Relaxed structures from a DFT study of interstitial H near the interface of Al2O3 on In-terminated InP(001)

They can include metastable forms and reference structures, such as a clean host or a free molecule. Learned potentials proposed many of the starting structures, and made any amorphous part.

A periodic cell (Al58H3In56O98P48, charge +1), relaxed in r2SCAN:
263
Lattice="11.8136 0 0 0 11.8136 0 0.3338 0.4991 31.6408" pbc="T T T"
In 0.467 0.049 0.139
In 9.016 3.055 0.087
O 7.825 10.871 0.138
In 5.882 0.215 0.404
In 2.958 2.868 0.366
In 0.381 5.694 0.503
In 8.94 9.223 0.796
In 2.998 9.083 1.011
P 4.567 4.634 1.469
P 7.493 1.743 1.668
P 10.358 4.509 1.749
P 7.418 7.43 1.705
P 1.516 1.545 1.938
P 10.657 10.664 1.864
P 1.528 7.373 1.978
P 4.626 10.589 2.063
In 5.994 3.226 3.121
In 8.981 0.24 3.181
In 8.93 6.051 3.241
In 11.836 3.074 3.304
In 3.202 5.953 3.266
In 6.075 8.928 3.338
In 0.07 9.041 3.368
In 3.04 0.207 3.459
P 4.606 1.737 4.725
P 1.606 4.545 4.698
P 7.454 4.598 4.722
P 10.405 7.511 4.742
P 7.554 10.511 4.684
P 10.38 1.644 4.795
P 4.542 7.507 4.774
P 1.591 10.463 4.836
In 0.078 0.165 6.245
In 6.046 0.174 6.171
In 3.071 3.119 6.234
In 8.92 3.14 6.24
In 0.136 6.051 6.186
In 8.97 9.038 6.222
In 6.032 6.062 6.256
In 3.076 8.995 6.276
P 1.577 1.649 7.688
P 7.471 1.644 7.706
P 4.525 4.606 7.705
P 10.439 4.612 7.672
P 1.566 7.535 7.702
P 7.487 7.578 7.697
P 4.557 10.528 7.672
P 10.426 10.502 7.71
In 3.056 0.173 9.162
In 8.957 0.178 9.183
In 5.997 3.131 9.18
In 11.905 3.13 9.163
In 3.051 6.075 9.18
In 8.978 6.103 9.159
In 11.903 9.027 9.175
In 6.004 9.051 9.178
P 4.507 1.67 10.641
P 10.436 1.658 10.647
P 1.541 4.635 10.638
P 7.482 4.638 10.621
P 4.53 7.554 10.639
P 1.546 10.532 10.629
P 10.436 7.56 10.66
P 7.475 10.522 10.652
In 6.019 0.224 12.109
In 3.02 3.164 12.092
In 8.967 3.175 12.091
In 6.025 6.103 12.139
In 3 9.016 12.064
In 8.944 9.034 12.12
In 11.899 6.093 12.163
In 11.894 11.994 12.155
P 4.49 10.507 13.465
P 1.524 1.747 13.584
P 7.485 1.739 13.563
P 4.508 4.622 13.574
P 10.42 4.61 13.632
P 1.543 7.606 13.625
P 7.521 7.55 13.638
P 10.376 10.516 13.612
In 3.059 12.028 14.892
In 3.028 6.087 15.042
In 6.013 9.138 14.958
In 8.937 0.264 15.055
In 5.964 3.15 15.069
In 11.788 8.997 15.12
In 11.858 3.158 15.171
In 8.977 6.049 15.169
P 4.636 1.457 16.445
P 4.623 7.563 16.433
P 1.431 10.721 16.351
P 7.286 10.751 16.448
P 10.413 1.62 16.649
P 7.442 4.556 16.631
P 1.57 4.682 16.579
P 10.501 7.43 16.74
In 2.991 9.107 17.44
In 8.822 9.107 17.527
In 3.028 2.911 17.645
In 6.336 6.417 17.949
In 0.342 0.407 18.159
In 8.849 2.973 18.151
O 1.487 7.957 18.338
In 6.026 0.345 18.441
In 0.493 6.156 18.444
O 7.291 8.104 18.588
O 1.48 2.024 18.787
O 7.741 1.415 19.132
O 4.393 3.329 19.147
H 9.618 4.035 19.279
O 2.64 10.17 19.282
O 8.572 10.261 19.328
O 3.288 5.995 19.655
Al 1.273 9.017 19.71
O 4.282 0.696 19.751
O 5.587 10.254 19.782
O 0.64 4.598 19.909
Al 7.097 9.304 19.888
O 11.374 9.352 19.94
Al 4.522 4.841 19.98
O 6.002 5.839 19.953
O 11.494 11.794 20.081
Al 1.061 2.921 20.235
Al 10.048 10.665 20.288
Al 3.93 10.86 20.303
O 11.686 6.957 20.609
Al 4.323 2.252 20.727
Al 7.904 1.451 20.936
O 11.347 2.483 21.021
O 6.192 2.212 21.111
Al 3.006 6.824 21.126
O 2.21 8.355 21.076
O 2.53 2.945 21.229
O 9.464 0.468 21.308
Al 0.378 5.509 21.388
O 7.093 8.25 21.364
Al 6.12 6.739 21.516
Al 10.914 8.346 21.461
O 4.68 4.045 21.576
O 9.518 9.538 21.558
Al 11.311 0.794 21.747
O 8.471 3.092 21.685
O 3.115 10.679 21.971
Al 10.193 3.293 22.137
Al 6.628 3.713 22.098
O 2.04 5.67 22.137
O 4.459 6.928 22.121
O 7.242 12.004 22.135
O 4.211 1.208 22.332
O 10.864 4.925 22.414
O 1.157 0.934 22.536
O 6.846 5.473 22.539
Al 2.995 4.089 22.585
O 9.818 7.409 22.641
Al 8.417 8.584 22.635
O 0.273 9.085 22.639
Al 2.092 9.283 22.6
Al 5.888 1.121 22.792
Al 8.879 11.576 22.997
Al 2.783 12.175 22.965
O 10.771 11.504 23.188
O 10.883 2.392 23.493
O 6.424 2.734 23.561
Al 10.171 6.045 23.668
O 1.533 3.756 23.774
O 2.79 8.119 23.773
O 8.469 10.014 23.801
Al 0.934 2.076 23.937
O 4.066 4.76 23.875
Al 3.72 6.573 23.948
Al 11.687 10.243 23.937
O 7.554 7.727 24.003
O 8.747 1.153 24.174
Al 7.138 6.042 24.233
O 1.692 10.352 24.221
O 2.706 1.257 24.518
O 8.841 5.216 24.451
O 6.074 0.493 24.563
O 11.594 6.359 24.711
Al 7.242 1.803 24.789
O 5.222 6.878 24.82
Al 1.095 5.119 24.893
Al 10.2 1.736 25.117
Al 2.285 8.991 25.232
Al 8.098 8.993 25.219
O 11.98 1.488 25.413
Al 4.949 4.579 25.391
O 6.688 4.827 25.448
O 2.526 5.983 25.395
O 10.897 9.602 25.377
O 6.266 9.606 25.532
O 9.376 7.614 25.792
Al 8.425 4.203 25.932
Al 11.261 7.804 25.946
Al 3.637 1.417 26.014
Al 5.274 8.221 25.971
Al 6.022 11.293 26.011
O 4.549 2.983 26.131
O 10.128 3.393 26.07
O 7.739 2.561 26.245
O 3.614 8.771 26.347
O 1.138 8.35 26.392
O 9.671 0.56 26.52
O 0.965 4.316 26.488
O 4.504 11.838 26.692
O 8.462 9.828 26.786
Al 10.177 10.61 26.776
Al 0.713 1.014 26.965
O 4.413 5.336 27.016
Al 2.539 5.107 27.169
O 6.382 7.562 27.224
O 12.019 11.216 27.188
O 2.349 1.457 27.27
Al 11.367 3.645 27.312
Al 9.218 6.743 27.304
O 6.888 12.108 27.393
O 8.559 5.139 27.479
O 10.985 6.745 27.483
Al 8.344 1.362 27.598
Al 2.504 8.098 27.729
Al 4.741 3.633 27.903
Al 7.34 9.049 28.04
O 11.577 2.044 28.095
O 1.834 6.447 28.119
Al 5.44 6.365 28.252
O 10.662 9.552 28.29
O 3.003 3.793 28.399
O 4.033 7.543 28.548
O 5.745 9.842 28.464
Al 5.306 12.06 28.498
O 4.826 2.041 28.62
O 8.582 7.675 28.587
O 6.06 4.667 28.676
Al 0.332 10.383 28.707
O 8.465 2.746 28.767
Al 12.053 6.207 28.751
Al 3.047 1.832 28.893
Al 7.795 4.317 28.922
O 11.694 4.473 28.924
O 1.884 9.503 28.855
O 9.192 12.241 29.093
O 3.596 11.882 29.279
Al 10.699 1.228 29.431
Al 9.537 8.859 29.431
Al 5.053 8.605 29.51
O 8.08 9.803 29.547
O 6.052 7.18 29.892
O 11.806 11.702 29.881
Al 2.918 10.476 29.975
Al 7.95 11.441 30.044
O 6.34 12.121 30.017
O 1.886 2.103 30.233
Al 0.692 3.423 30.162
O 11.881 6.97 30.316
O 8.123 4.89 30.606
H 11.202 7.745 30.633
O 11.001 2.468 30.738
O 4.101 9.375 30.706
O 10.29 8.672 30.953
O 1.57 4.516 31.253
O 2.085 10.789 31.48
H 4.659 2.174 31.554
In 6.768 6.256 31.587

A periodic cell (Al58H3In56O98P48, charge +1), relaxed in r2SCAN:
263
Lattice="11.8136 0 0 0 11.8136 0 0.3338 0.4991 31.6408" pbc="T T T"
In 6.438 5.535 0.015
In 0.363 0.119 0.058
O 7.318 10.654 0.131
In 5.714 0.248 0.221
In 0.055 5.903 0.25
In 2.771 2.91 0.289
In 9.016 3.03 0.261
In 8.637 9.236 0.791
In 2.913 9.166 0.934
P 4.471 4.544 1.45
P 7.389 1.662 1.639
P 7.323 7.317 1.729
P 10.517 10.588 1.747
P 10.305 4.608 1.776
P 1.421 7.396 1.79
P 1.397 1.55 1.901
P 4.543 10.636 2.027
In 5.905 3.137 3.113
In 3.067 5.964 3.147
In 8.891 0.194 3.152
In 11.772 3.119 3.275
In 8.836 6.027 3.316
In 5.949 8.929 3.284
In 11.786 9.002 3.275
In 2.932 0.191 3.419
P 10.305 1.636 4.73
P 4.498 1.699 4.721
P 7.341 4.543 4.721
P 1.544 4.563 4.67
P 4.423 7.483 4.704
P 10.344 7.51 4.736
P 7.468 10.471 4.656
P 1.468 10.44 4.775
In 5.964 0.144 6.146
In 11.806 0.159 6.202
In 2.998 3.125 6.213
In 8.844 3.102 6.216
In 0.069 6.046 6.175
In 5.924 6.053 6.212
In 2.978 8.986 6.217
In 8.899 9.031 6.208
P 10.368 4.587 7.642
P 4.472 10.496 7.638
P 1.503 1.637 7.653
P 7.397 1.612 7.686
P 4.453 4.598 7.696
P 1.502 7.529 7.687
P 7.406 7.554 7.66
P 10.356 10.5 7.691
In 2.992 0.165 9.13
In 11.843 3.118 9.141
In 8.911 6.088 9.127
In 5.937 9.036 9.149
In 8.893 0.166 9.174
In 5.94 3.122 9.158
In 2.988 6.073 9.17
In 11.842 9.025 9.156
P 10.383 1.646 10.634
P 4.453 1.654 10.618
P 1.483 4.621 10.622
P 7.431 4.623 10.606
P 4.479 7.543 10.63
P 10.378 7.546 10.633
P 1.495 10.524 10.613
P 7.414 10.502 10.633
In 5.971 0.216 12.093
In 2.976 3.156 12.074
In 8.925 3.17 12.082
In 5.982 6.096 12.126
In 11.849 6.089 12.146
In 2.959 9.016 12.053
In 8.898 9.024 12.101
In 11.851 11.988 12.142
P 4.454 10.5 13.463
P 1.49 1.735 13.573
P 7.45 1.726 13.553
P 4.47 4.61 13.561
P 10.385 4.601 13.626
P 7.485 7.541 13.63
P 1.506 7.597 13.612
P 10.336 10.505 13.599
In 3.029 12.027 14.894
In 8.915 0.263 15.05
In 3.002 6.084 15.032
In 5.989 9.137 14.954
In 5.936 3.145 15.058
In 11.762 8.998 15.108
In 11.84 3.156 15.164
In 8.945 6.041 15.164
P 4.624 1.448 16.442
P 4.606 7.557 16.427
P 1.405 10.714 16.355
P 7.276 10.742 16.453
P 10.403 1.614 16.645
P 7.413 4.551 16.631
P 1.556 4.676 16.579
P 10.481 7.424 16.734
In 2.973 9.1 17.433
In 8.817 9.107 17.539
In 3.037 2.919 17.648
In 6.324 6.425 17.954
In 8.845 2.977 18.142
In 0.34 0.415 18.169
In 6.038 0.343 18.44
In 0.461 6.156 18.436
O 1.488 7.939 18.353
O 7.288 8.104 18.604
O 1.497 2.022 18.792
O 7.763 1.404 19.132
O 4.417 3.321 19.15
H 9.624 4.046 19.258
O 2.653 10.157 19.282
O 8.597 10.245 19.352
O 4.302 0.69 19.749
O 3.363 6.004 19.658
Al 1.288 9.003 19.724
O 5.605 10.247 19.799
O 0.684 4.606 19.907
Al 7.114 9.301 19.909
Al 4.573 4.827 19.987
O 6.057 5.821 19.968
O 11.39 9.345 19.964
O 11.521 11.788 20.097
Al 1.091 2.924 20.24
Al 10.074 10.662 20.31
Al 3.947 10.853 20.299
O 11.705 6.959 20.631
Al 4.348 2.244 20.731
Al 7.942 1.437 20.937
O 11.377 2.482 21.018
O 6.227 2.196 21.115
Al 3.06 6.826 21.124
O 2.245 8.346 21.082
O 2.562 2.949 21.236
O 9.498 0.465 21.322
Al 0.426 5.511 21.39
O 7.129 8.245 21.388
Al 6.17 6.726 21.527
Al 10.938 8.349 21.488
O 4.726 4.034 21.583
O 9.544 9.551 21.601
O 8.51 3.08 21.689
Al 11.341 0.8 21.77
O 3.146 10.679 21.968
Al 10.233 3.279 22.147
Al 6.668 3.697 22.102
O 2.09 5.675 22.135
O 4.511 6.945 22.136
O 7.276 11.983 22.131
O 4.242 1.203 22.331
O 10.913 4.909 22.41
O 1.187 0.925 22.546
O 6.907 5.46 22.547
Al 3.031 4.088 22.598
O 0.314 9.093 22.648
Al 2.129 9.285 22.6
O 9.838 7.405 22.663
Al 8.44 8.583 22.668
Al 5.925 1.118 22.776
Al 8.906 11.556 23.009
Al 2.812 12.173 22.97
O 10.794 11.498 23.208
O 10.927 2.346 23.488
O 6.475 2.72 23.565
Al 10.258 6.037 23.662
O 1.565 3.756 23.789
O 2.836 8.133 23.78
O 8.484 10.005 23.845
O 4.099 4.797 23.86
Al 3.757 6.598 23.926
Al 11.741 10.255 23.947
Al 0.973 2.061 23.968
O 7.57 7.715 24.047
O 8.765 1.133 24.191
Al 7.294 5.995 24.221
O 1.752 10.375 24.216
O 6.083 0.477 24.527
O 2.73 1.308 24.502
O 8.939 5.186 24.454
O 11.689 6.387 24.658
Al 7.259 1.783 24.809
Al 1.155 5.125 24.909
O 5.208 6.822 24.918
Al 10.245 1.662 25.117
Al 2.355 9.023 25.239
Al 8.159 8.982 25.267
O 12.022 1.415 25.441
Al 4.984 4.765 25.402
O 2.594 5.974 25.443
O 10.971 9.589 25.378
O 6.762 4.835 25.453
O 6.299 9.595 25.631
O 9.413 7.591 25.829
Al 8.484 4.14 25.929
Al 11.353 7.824 25.949
Al 3.605 1.547 26.008
O 10.169 3.336 26.008
Al 5.335 8.179 26.046
Al 5.958 11.297 25.961
O 4.535 3.122 26.125
O 7.752 2.514 26.296
O 3.702 8.848 26.34
O 1.241 8.343 26.388
O 9.709 0.473 26.515
O 1.005 4.346 26.506
O 4.485 11.952 26.674
O 8.566 9.767 26.866
Al 10.313 10.531 26.865
Al 0.686 0.993 27.059
O 4.481 5.458 27.105
Al 2.565 5.194 27.205
O 2.322 1.571 27.275
Al 11.384 3.633 27.274
Al 9.373 6.636 27.309
O 11.124 6.594 27.306
O 6.553 7.528 27.265
O 6.833 12.073 27.317
O 12.028 11.199 27.367
O 8.696 5.034 27.498
Al 8.363 1.17 27.582
Al 2.603 8.213 27.776
Al 4.793 3.755 27.871
Al 7.715 8.729 28.045
O 11.51 2.057 28.107
O 1.918 6.544 28.243
O 10.832 9.314 28.182
Al 5.565 6.367 28.318
Al 5.32 0.529 28.429
O 3.055 3.895 28.408
O 4.265 7.773 28.51
O 4.852 2.21 28.635
O 6.231 4.628 28.602
Al 12.065 6.19 28.701
O 8.882 7.571 28.695
O 8.768 2.578 28.768
O 2.018 9.615 28.811
Al 3.039 1.997 28.875
Al 7.947 4.155 28.918
O 11.693 4.469 28.863
Al 12.11 10.331 28.96
O 6.671 9.611 29.14
O 9.022 11.963 29.054
O 3.651 12.034 29.223
Al 10.381 1.327 29.382
Al 10.242 8.462 29.634
Al 5.309 8.592 29.697
Al 3.026 10.593 29.901
O 11.645 11.887 29.882
O 6.35 12.103 29.862
O 6.038 6.997 30.002
Al 7.797 10.951 29.991
O 11.243 6.924 30.068
O 1.889 2.259 30.237
Al 0.55 3.454 30.162
O 9.018 9.511 30.366
O 11.7 9.324 30.523
O 8.134 4.714 30.623
O 4.234 9.522 30.667
O 10.89 2.514 30.757
O 1.348 4.645 31.22
H 11.492 9.941 31.231
O 2.139 10.968 31.37
H 4.574 2.144 31.557

A periodic cell (Al58H3In56O98P48, net moment 1 μB), relaxed in r2SCAN:
263
Lattice="11.8136 0 0 0 11.8136 0 0.3338 0.4991 31.6408" pbc="T T T"
O 7.369 10.681 0.114
In 0.242 11.702 0.112
In 5.741 0.249 0.215
In 2.735 2.848 0.331
In 9.013 3.028 0.258
In 0.024 5.794 0.343
In 8.645 9.217 0.791
In 2.986 9.102 0.917
P 4.363 4.562 1.454
P 7.376 1.679 1.657
P 7.238 7.37 1.73
P 10.254 4.569 1.849
P 1.391 7.407 1.785
P 10.453 10.568 1.83
P 1.318 1.456 1.873
P 4.554 10.625 2.02
In 5.839 3.176 3.066
In 8.84 0.209 3.192
In 2.997 5.92 3.165
In 11.766 3.068 3.289
In 8.748 6.069 3.289
In 5.969 8.955 3.321
In 11.775 8.99 3.301
In 2.905 0.171 3.388
P 4.458 1.702 4.703
P 7.291 4.549 4.714
P 1.474 4.555 4.717
P 4.38 7.489 4.693
P 10.297 7.506 4.744
P 7.428 10.514 4.732
P 10.272 1.636 4.768
P 1.452 10.439 4.794
In 5.912 0.183 6.172
In 11.781 0.154 6.213
In 2.968 3.12 6.208
In 8.798 3.122 6.212
In 11.816 6.043 6.195
In 5.877 6.062 6.197
In 2.957 8.974 6.223
In 8.87 9.039 6.22
P 1.475 1.64 7.67
P 7.36 1.639 7.711
P 4.42 4.601 7.703
P 10.313 4.591 7.674
P 1.461 7.529 7.697
P 7.367 7.556 7.667
P 4.433 10.505 7.657
P 10.331 10.501 7.715
In 2.959 0.169 9.143
In 11.811 3.123 9.143
In 8.864 6.099 9.142
In 5.907 9.045 9.149
In 8.861 0.178 9.173
In 5.908 3.143 9.173
In 2.953 6.077 9.168
In 11.817 9.028 9.168
P 4.424 1.663 10.633
P 10.353 1.651 10.647
P 1.452 4.627 10.633
P 7.397 4.635 10.636
P 4.447 7.549 10.636
P 10.346 7.552 10.649
P 1.466 10.529 10.635
P 7.385 10.511 10.643
In 5.947 0.226 12.1
In 2.948 3.165 12.079
In 8.901 3.179 12.09
In 5.949 6.113 12.137
In 2.936 9.023 12.061
In 8.871 9.037 12.107
In 11.821 6.095 12.153
In 11.822 11.997 12.15
P 4.432 10.508 13.477
P 1.465 1.743 13.582
P 7.43 1.733 13.566
P 4.443 4.618 13.571
P 10.361 4.607 13.643
P 1.482 7.603 13.623
P 7.46 7.553 13.641
P 10.308 10.514 13.613
In 3.007 12.04 14.9
In 2.98 6.093 15.04
In 5.971 9.15 14.964
In 8.898 0.277 15.065
In 5.916 3.157 15.061
In 11.74 9.008 15.113
In 11.823 3.163 15.173
In 8.915 6.048 15.169
P 4.608 1.459 16.445
P 4.59 7.564 16.434
P 1.381 10.727 16.361
P 7.261 10.752 16.467
P 7.386 4.563 16.643
P 1.541 4.681 16.588
P 10.393 1.623 16.665
P 10.455 7.432 16.735
In 2.953 9.109 17.423
In 8.804 9.118 17.554
In 3.034 2.934 17.66
In 6.301 6.44 17.973
In 8.832 2.995 18.148
In 0.334 0.424 18.193
O 1.469 7.94 18.338
In 6.027 0.357 18.442
In 0.424 6.165 18.424
O 7.272 8.117 18.616
O 1.508 2.023 18.806
O 7.757 1.414 19.131
O 4.415 3.329 19.165
H 9.613 4.078 19.252
O 2.634 10.161 19.274
O 8.59 10.25 19.371
O 4.287 0.697 19.741
O 3.405 6.031 19.676
Al 1.269 8.998 19.711
O 5.592 10.253 19.802
O 0.707 4.616 19.891
Al 7.102 9.313 19.923
Al 4.589 4.832 20.006
O 6.075 5.822 19.99
O 11.366 9.345 19.952
O 11.529 11.787 20.122
Al 1.103 2.935 20.248
Al 10.069 10.678 20.326
Al 3.933 10.858 20.288
O 11.691 6.961 20.613
Al 4.338 2.242 20.743
Al 7.937 1.436 20.936
O 11.372 2.496 20.989
O 6.22 2.191 21.115
Al 3.087 6.842 21.146
O 2.235 8.342 21.062
O 9.492 0.474 21.318
O 2.57 2.972 21.252
Al 0.447 5.522 21.37
O 7.137 8.255 21.397
Al 6.18 6.735 21.548
Al 10.922 8.349 21.475
O 4.738 4.04 21.604
O 9.541 9.571 21.628
O 8.506 3.084 21.682
Al 11.332 0.83 21.789
O 3.138 10.674 21.947
Al 10.234 3.292 22.127
Al 6.665 3.689 22.11
O 2.096 5.685 22.121
O 7.27 11.967 22.114
O 4.531 6.987 22.169
O 4.239 1.178 22.325
O 10.937 4.912 22.386
O 1.194 0.943 22.533
O 6.922 5.453 22.545
Al 3.051 4.127 22.616
O 0.301 9.093 22.625
Al 2.112 9.291 22.566
O 9.838 7.402 22.657
Al 8.438 8.587 22.689
Al 5.92 1.097 22.774
Al 8.891 11.54 23.009
Al 2.801 12.153 22.978
O 10.778 11.506 23.206
O 10.942 2.332 23.444
O 6.47 2.699 23.563
Al 10.297 6.035 23.646
O 1.593 3.776 23.806
O 2.788 8.147 23.765
O 4.121 4.87 23.87
O 8.447 9.996 23.873
Al 11.72 10.257 23.92
Al 1.003 2.075 23.959
Al 3.781 6.67 23.993
O 7.561 7.695 24.041
O 8.768 1.136 24.166
Al 7.376 5.972 24.2
O 1.73 10.43 24.15
O 8.987 5.148 24.407
O 6.099 0.438 24.515
O 2.748 1.321 24.493
O 11.717 6.38 24.648
Al 7.26 1.762 24.805
Al 1.19 5.135 24.939
Al 10.268 1.647 25.086
O 5.138 6.894 25.082
Al 2.309 9.093 25.19
Al 8.086 8.95 25.299
O 12.044 1.411 25.412
Al 5.008 4.835 25.422
O 6.795 4.857 25.432
O 10.985 9.576 25.354
O 2.618 5.99 25.493
O 6.274 9.552 25.747
O 9.442 7.553 25.815
Al 8.532 4.117 25.89
Al 11.355 7.81 25.929
Al 3.625 1.573 26.001
O 10.215 3.321 25.968
Al 5.95 11.272 25.962
O 4.563 3.145 26.105
O 7.78 2.507 26.272
Al 5.237 8.201 26.321
O 1.231 8.352 26.344
O 3.625 9.046 26.283
O 9.733 0.446 26.466
O 1.032 4.362 26.528
O 4.502 11.981 26.666
Al 10.334 10.518 26.841
O 8.606 9.738 26.861
Al 0.709 1.008 27.039
Al 2.613 5.211 27.237
O 4.55 5.446 27.154
O 2.343 1.585 27.265
Al 11.399 3.654 27.276
Al 9.421 6.622 27.315
O 11.18 6.616 27.327
O 6.751 7.452 27.264
O 12.06 11.204 27.322
O 6.85 12.061 27.293
O 8.796 4.997 27.448
Al 8.399 1.11 27.544
Al 2.585 8.284 27.684
Al 4.837 3.731 27.86
O 11.539 2.073 28.081
Al 7.819 8.701 28.081
O 4.458 7.911 28.168
O 10.843 9.351 28.194
Al 5.772 6.27 28.26
O 1.992 6.599 28.254
Al 5.336 0.518 28.422
O 3.099 3.897 28.398
O 6.357 4.534 28.522
O 4.87 2.196 28.636
O 8.871 2.505 28.681
Al 0.317 6.208 28.728
O 8.981 7.537 28.729
Al 8.071 4.077 28.843
O 2.006 9.609 28.808
Al 3.056 2.001 28.876
O 11.733 4.484 28.874
Al 12.111 10.385 28.94
O 9.051 11.92 29.018
O 6.728 9.567 29.142
O 3.668 12.012 29.211
Al 10.379 1.352 29.349
Al 5.349 8.543 29.609
Al 10.307 8.474 29.658
O 11.677 11.938 29.824
O 6.367 12.069 29.846
O 5.948 6.907 29.947
Al 3.047 10.571 29.886
Al 7.831 10.936 29.986
O 11.37 6.983 30.115
O 1.934 2.28 30.229
Al 0.552 3.416 30.173
O 9.044 9.495 30.361
O 8.334 4.662 30.474
O 11.676 9.46 30.549
O 4.216 9.409 30.582
O 10.874 2.507 30.741
H 0.609 8.98 30.909
O 1.321 4.605 31.253
O 2.164 10.894 31.366
H 4.595 2.096 31.594
In 6.849 5.916 31.608
